Calculated properties

r²SCAN+rVV10//rev-vdW-DF2 run on HCOOH + O → HCOO + OH reaction with all species adsorbed on Mo(110) (remark: not checked against measurements) finished: ΔEr (each adsorbed species calculated separately) = -0.07 eV
r²SCAN+rVV10//rev-vdW-DF2 run on the reaction SiBr3CH3* → SiBr3* + CH3* on Si-terminated tetragonal MoSi2(112) (remark: not checked against measurements) finished: ΔEr (each adsorbed species calculated separately) = -1.28 eV
HSE06-D3(BJ)//r²SCAN+rVV10 with a CCSD(T) cluster correction run on β-Si₃N₄(0001) with 6.0 × 10¹⁴ F/cm² and 6.0 × 10¹⁴ NH/cm², etch step (*N)2SiF2 + HF(g) → (*N)SiF3 + *NH (HF breaking the Si-N back bond; once the site has reacted with 1 HF; the site also has a dative bond to *NH2), simulation cell of 1.50 nm² (remark: not checked against measurements; other bonds change too) finished: E(product) − E(separated reactants) = -1.60 eV
rev-vdW-DF2//r²SCAN+rVV10 run on non-crystalline SiO₂ with 4.1 surface OH groups per square nanometer, reaction Mo(CO)6 → Mo(CO)5* + CO at a full inhibitor layer of butylphosphonic acid (bound by BuPO3H2 + OH* → PC4H10O3* + H2O; 3.4 per nm²), A = 1.45 nm² per cell (remark: not checked against measurements; one patch of a glass that a learned potential made; the slab has a lower form) finished: reaction energy before product desorption, relative to the separated reactants = 1.95 eV, reaction energy to the fully separated products, referenced to the separated reactants = 2.14 eV
RPBE//rev-vdW-DF2 run on the reaction CCCCC* → CCCC* + C* on Al/Ir-terminated IrAl(110) (remark: not checked against measurements) finished: ΔEr (each adsorbed species calculated separately) = 0.66 eV
r²SCAN+rVV10//rev-vdW-DF2 run on CCHCHCHCC(ads) → CCHCCHCC(ads) + H(ads) on the Ru(101̄5) surface (remark: not checked against measurements) finished: ΔEr (each adsorbed species calculated separately) = 0.41 eV
r²SCAN+rVV10//rev-vdW-DF2 run on H₂O* + I* → HI* + OH* on Al-terminated Al₃Ti(110) (remark: not checked against measurements) finished: ΔEr (each adsorbed species calculated separately) = 0.60 eV
RPBE//rev-vdW-DF2 run on reaction Al(MeCp)* → Al* + (MeCp)* on Al/Sc-terminated Al3Sc(111) (remark: this method puts whole depositions too far uphill) finished: ΔEr (each adsorbed species calculated separately) = 0.06 eV
rev-vdW-DF2 run on the reaction SiF* → F* + Si* on Rh(111) (remark: not checked against measurements) finished: ΔEr (each adsorbed species calculated separately) = 1.77 eV
rev-vdW-DF2 run on EtCp–SiCl₂ bond cleavage in adsorbed cyclo[C(CH₂CH₃)(SiCl₂)CHCHCHCH] on Si-terminated NiSi₂(111) (both fragments adsorbed) (remark: not checked against measurements) finished: ΔEr (each adsorbed species calculated separately) = 0.11 eV
rev-vdW-DF2 run on scission of surface-bound CH₂CCH into surface-bound CH₂C and CH on the N/Ti termination of TiN(100) (remark: not checked against measurements) finished: ΔEr (each adsorbed species calculated separately) = 1.54 eV
r²SCAN+rVV10//rev-vdW-DF2 run on Mo(NH₂)Br₄* dissociation to Mo(NH)Br₄* and H* on the Mo/N termination of β-Mo₂N(001) (remark: this method puts whole depositions too far uphill; may include the slab's own magnetism) finished: ΔEr (each adsorbed species calculated separately) = 0.31 eV
r²SCAN+rVV10 run on bare (111) face of copper, reaction Ru(chd)(CO)3 → Ru(chd)(CO)2* + CO* (Ru(chd)(CO)3 = tricarbonyl(1,3-cyclohexadiene)ruthenium), A = 0.88 nm² per cell (remark: not checked against measurements) finished: reaction energy before product desorption, relative to the separated reactants = -1.77 eV
optB88-vdW//rev-vdW-DF2 run on surface decomposition of SiFI* to SiF* + I* on the Si termination of TiSi₂(111) in the C54 phase (remark: not checked against measurements) finished: ΔEr (each adsorbed species calculated separately) = 0.04 eV
RPBE//rev-vdW-DF2 run on the reaction cyclo[CH2CH2CH2CH2CH2CH2CH2CH2]* → cyclo[CH2CH2CH2CH2CH2CH2CH2CH]* + H* on Si-terminated IrSi(011) (axes b < a < c) (remark: not checked against measurements) finished: ΔEr (each adsorbed species calculated separately) = -0.20 eV
optB88-vdW//r²SCAN+rVV10 run on amorphous HfO2 with 6.7 OH per nm², reaction O-H* + B2H6 → O-B2H5* + H2, 1.19 nm² cell (remark: not checked against measurements; one patch of a glass that a learned potential made; other bonds change too) finished: reaction energy before product desorption, relative to the separated reactants = -0.73 eV, reaction energy to the fully separated products, referenced to the separated reactants = -0.63 eV, by-product desorption energy = 0.10 eV
optB88-vdW//rev-vdW-DF2 run on the reaction cyclo[CH2CH2CH2CH2CH]* → cyclo[CH2CH2CH2CHCH]* + H* on Ni-terminated δ-Ni2Si(100) (axes b < a < c) (remark: not checked against measurements) finished: ΔEr (each adsorbed species calculated separately) = -0.33 eV
rev-vdW-DF2 run on reaction WH2(Cp)* → WH(Cp)* + H* on W(110) (remark: this method puts whole depositions too far uphill) finished: ΔEr (each adsorbed species calculated separately) = -0.16 eV
r²SCAN+rVV10//rev-vdW-DF2 run on reaction Ir(Me-amd)* → Ir* + Me-amd* on Ir(111), Me-amd: N,N'-dimethylacetamidinate (remark: this method puts whole depositions too far uphill) finished: ΔEr (each adsorbed species calculated separately) = 0.22 eV
HSE06-D3(BJ)//r²SCAN+rVV10 run on non-crystalline Ta₂O₅ with 4.7 surface OH groups per square nanometer, reaction [C2H5O]* + MoCl5 → Cl* + [C2H5O]MoCl4 at a full inhibitor layer of ethanol (bound by EtOH + OH* → C2H5O* + H2O; 4.7 per nm²), A = 1.27 nm² per cell (remark: not checked against measurements; one patch of a glass that a learned potential made; the slab has a lower form) finished: reaction energy to the fully separated products, referenced to the separated reactants = -0.14 eV
rev-vdW-DF2 run on the reaction SiH4* + Cl* → SiH3* + HCl* on Si-terminated PtSi(011) (axes b < a < c) (remark: not checked against measurements) finished: ΔEr (each adsorbed species calculated separately) = 0.62 eV
rev-vdW-DF2 run on the reaction cyclo[C(CHCH)CHCHCHCH]* → cyclo[C(CCH)CHCHCHCH]* + H* on Al/Co-terminated CoAl(110) (remark: not checked against measurements) finished: ΔEr (each adsorbed species calculated separately) = -0.34 eV